Computed values

Within HSE06, Ge on Hf's site in Hf3GeO8 in P-43m is found to have a transition level above valence band (+2/0) of 0.79 eV, a transition level below conduction band (+2/0) of 5.31 eV, a transition level above valence band (0/-2) of 3.92 eV and a transition level below conduction band (0/-2) of 2.18 eV. The Al_{Zr} defect in BaZr(BO3)2 (barium zirconium borate) in #148 was studied in HSE06 (remark: further charges may be stable), where its transition level above valence band (0/-1) equals 0.89 eV and its transition level below conduction band (0/-1) equals 5.16 eV.